At the PBEsol level, Rb2BaThSe4 (P2/m) shows a volume of 35 Å³/atom.
According to PBEsol, Ti10CdIn (C2/m) ([100] axis strained uniaxially by -2%) has a volume of 17 Å³/atom.
At the MACE-MPA-0 (machine-learned potential) level, VW3 (Immm) shows a volume of 16 Å³/atom.
According to r2SCAN+D3(BJ), AlPSiS (P3m1) has a volume of 21 Å³/atom.